Simulation summary

Within DFT (LDA), EuCd2As2 in P-3m1, trigonal is found to have a DOS within ~0.4 eV of EF of 0.551 states/eV per atom, a near-EF spin polarization of 75.11 % and a largest local spin magnetic moment μ_spin of 6.767 Bohr magnetons.